Computed values

We ran GW (G0W0 from r2SCAN) on MgSiS3 (R-3, no. 148) and found that its calculated band-gap energy is 3.0 eV.
We ran vdW-DF-cx on La2PtCuZn4 (Amm2, no. 38) and found that its calculated band-gap energy is 0.0 eV.